{"formula": "monoclinic V2CsP5O16", "sg": "Pc, monoclinic", "xc": "r2SCAN+U", "volume [Å3/atom]": 14}
{"formula": "CaHg3", "sg": "P63/mmc", "xc": "r²SCAN", "reflectance trough wavelength [nm]": 660, "reflectance at the dip [%]": 60}
{"formula": "orthorhombic Pd4Y3As4", "sg": "Immm, orthorhombic", "xc": "r²SCAN", "bulk modulus B [GPa]": 116}
{"formula": "orthorhombic CuHo2SrO5", "sg": "Pnma, orthorhombic", "xc": "r²SCAN", "total magnetization excluding 4f moments [μB per formula unit]": 0.00}
{"formula": "tetragonal Ni4UP2", "sg": "P42/mnm, tetragonal", "xc": "r²SCAN", "DOS at the Fermi level (SOC included) [per eV per atom]": 0.77}
{"formula": "cubic AuFe4Zr", "sg": "F-43m, cubic", "xc": "r²SCAN", "interband imaginary permittivity ε″ at 0.5 eV": 57, "interband imaginary permittivity ε″ at 0.75 eV": 75, "interband imaginary permittivity ε″ at 1 eV": 50, "interband imaginary permittivity ε″ at 1.25 eV": 39, "interband imaginary permittivity ε″ at 1.5 eV": 35, "interband imaginary permittivity ε″ at 2 eV": 24}
{"formula": "monoclinic Ac2PmTl3Se6", "sg": "C2/m, monoclinic", "xc": "r2SCAN+rVV10 shifted to the HSE06 gap", "refractive index along the a axis at 589 nm": 2.89, "refractive index nb at 589 nm": 2.89, "refractive index along c* at a wavelength of 589 nm": 2.91}
{"formula": "monoclinic AlInZr4", "sg": "C2/m, monoclinic", "xc": "r²SCAN", "ωp [eV]": 3.52, "r.m.s. Fermi speed [×10⁵ m/s]": 4.37, "resistivity–mean free path product (ρλ) [×10⁻¹⁶ Ω m²]": 18.7, "minimum plasma frequency [eV]": 2.51, "largest principal plasma frequency [eV]": 4.49, "ρ0λ along the best axis [×10⁻¹⁶ Ω m²]": 12.2}
{"formula": "tetragonal Os2Nb2La", "sg": "I4/mmm, tetragonal", "xc": "r²SCAN", "real relative permittivity (n² − k²) at 633 nm": 6.8, "imaginary part of the dielectric function at 633 nm": 21}
{"formula": "monoclinic UCdPb2O6", "sg": "P21/c, monoclinic", "xc": "r²SCAN", "shear modulus [GPa]": 33.2, "modulus of elasticity [GPa]": 84.5, "Poisson ratio (ν)": 0.27, "ρ [g/cm^3]": 9.28, "modulus of hydrostatic compression [GPa]": 58.7, "universal elastic anisotropy index": 0.41}
{"formula": "orthorhombic Zn3Cs4F10", "sg": "Cmce, orthorhombic", "xc": "r²SCAN", "B/G ratio": 2.39, "longitudinal wave speed cL [km s⁻¹]": 3.50, "speed of sound (transverse waves) [km s⁻¹]": 1.81, "average sound velocity [km s⁻¹]": 2.03, "T_Debye [K]": 229, "κL,min [W/m·K]": 0.57}
{"formula": "monoclinic IrRhTe4", "sg": "P2/m, monoclinic", "xc": "r2SCAN+rVV10", "interband imaginary permittivity ε″ at 3 eV": 13, "interband imaginary permittivity ε″ at 5 eV": 8.1}
{"formula": "PrRu2Al10", "sg": "Cmcm", "xc": "r²SCAN", "Ru-site Vzz [×10²¹ V/m²]": 2.32, "η of the EFG at Ru": 0.24, "magnitude of the Ru quadrupole coupling constant [MHz]": 25.8, "highest pure quadrupole resonance frequency of ruthenium [MHz]": 7.65}
{"formula": "Li4Pt2PbSn", "sg": "P-4m2", "xc": "r²SCAN", "closest Li–Pt contact distance [Å]": 2.71, "closest Pt–Sn contact distance [Å]": 2.71, "shortest Li–Li distance [Å]": 2.73, "closest Li–Pb contact distance [Å]": 2.79}
{"formula": "tetragonal Pd4RhV5", "sg": "P4/mmm, tetragonal", "xc": "r²SCAN", "DOS(EF) [per eV per atom]": 0.80}
{"formula": "tetragonal AgCu4Pd5", "sg": "P4/mmm, tetragonal", "xc": "r²SCAN", "unscreened intraband plasma energy [eV]": 5.50, "lowest principal unscreened plasma frequency [eV]": 4.73, "−ε′/ε″ (633 nm)": 0.43, "total solar absorptance of an opaque surface [%]": 36, "daylight transmittance of a 10 nm film [%]": 27, "width of the hyperbolic frequency range [eV]": 0.00}
{"formula": "tetragonal NbSrO3", "sg": "P4/mbm, tetragonal", "xc": "HSE", "computed band-gap energy [eV]": 0.0}
{"formula": "tetragonal Ta2NaRbO6", "sg": "P4/mmm, tetragonal", "xc": "r²SCAN", "valence-band hole effective mass within the ab plane [m_0]": 2.0, "hole effective mass along the c axis [m_0]": 2.2}
{"formula": "tetragonal InNb2Ta", "sg": "P4/mmm, tetragonal", "xc": "r²SCAN", "optical absorption per unit volume of a small spherical particle in water between 400 and 700 nm [μm²/μm³]": 12, "optical absorption per unit volume of a small spherical particle in water between 700 and 1350 nm [μm²/μm³]": 3.7}
{"formula": "Ce4N2Te2S", "sg": "C2/m", "xc": "r²SCAN", "total spin magnetization with SOC [μB per formula unit]": 3.85}
{"formula": "monoclinic Sn6NiCo", "sg": "C2/m, monoclinic", "xc": "r²SCAN", "interband imaginary permittivity ε″ at 0.5 eV": 84, "interband imaginary permittivity ε″ at 0.75 eV": 91, "interband imaginary permittivity ε″ at 1 eV": 80, "interband imaginary permittivity ε″ at 1.25 eV": 47, "interband imaginary permittivity ε″ at 1.5 eV": 38, "interband imaginary permittivity ε″ at 2 eV": 26}
{"formula": "cubic V4AgSe8", "sg": "F-43m, cubic", "xc": "r2SCAN with spin–orbit coupling", "μ_orb of Ag (spins ∥ a) [μB]": 0.004, "μ_orb of V (spins ∥ a) [μB]": -0.022}
{"formula": "ZrOSCl6", "sg": "P21/c", "xc": "r2SCAN+rVV10", "ΔE(VB1–VB2) [eV]": 0.00}
{"formula": "Ca2ZrTiO6", "sg": "P21/c", "xc": "r²SCAN", "mean Bader charge on calcium atoms [e]": 1.60, "mean Bader charge on zirconium atoms [e]": 2.63, "mean Bader charge on titanium atoms [e]": 2.36, "mean Bader charge on oxygen atoms [e]": -1.36}